Simulation summary

B1 InN (001), 9.3 Å thick layer / MACE-MPA-0 (machine-learned potential) / γ_surf: 0.73 J/m^2
W [Im-3m], (110) surface, 8.9 Å film / spline MEAM (force field) / γ_surf: 2.92 J/m^2 [experimental value: W (Im-3m): mean surface energy 2.9 J/m² (crystal-vapor)]
wurtzite InP (10-10) [P63mc], 10.7 Å thick layer / DFT-PBE (remark: doubtful: it includes the strain energy of another functional's geometry) / γ_surf: 0.53 J/m^2 [experimental value: InP (F-43m): surface energy 0.86 J/m² (single crystal, (110) face, indentation bend fracture)]
Sc3In2N5 (100) [C2/m], 18.6 Å thick layer / rev-vdW-DF2 (remark: doubtful: it includes the strain energy of another functional's geometry) / γ_surf: 3.10 J/m^2
dhcp Co (0001), 13.9 Å thick layer / MACE-MPA-0 (machine-learned potential) / γ_surf: 2.24 J/m^2 [experimental value: Co (phase not stated): mean surface energy 1.95 J/m² (at melting point)]
beta-Sn-type InSb (100), 14.5 Å thick layer / DFT (LDA) / γ_surf: 0.59 J/m^2
Ni2GeSi (001) [P21], 13.8 Å thick layer / r2SCAN+rVV10 (remark: doubtful: it includes the strain energy of another functional's geometry) / γ_surf: 0.98 J/m^2
Ru3Sb (111) [Pm-3m], 4.5 Å thick layer / DFT-PBEsol / γ_surf: 1.39 J/m^2
Si2CGe (10-10) [P63mc], 11.8 Å thick layer / PBE+D3(BJ) (remark: doubtful: it includes the strain energy of another functional's geometry) / γ_surf: 0.54 J/m^2
ZnO (10-10), 11.2 Å thick layer / SevenNet-l3i5 (machine-learned potential) / γ_surf: 0.85 J/m^2
chalcopyrite CuInSe2 (110), 8.2 Å thick layer / DFT-PBEsol / γ_surf: 0.41 J/m^2
α-cristobalite GeO2 (001) [P41212], 7.3 Å thick layer / SevenNet-l3i5+D3(BJ) (machine-learned potential) / γ_surf: 1.55 J/m^2